Q: What does PBEsol give for TaRu3Si2 [P4/mmm]?
A: The lowest ω_opt(Γ) (< 0 if imaginary) is 42.29 cm-1.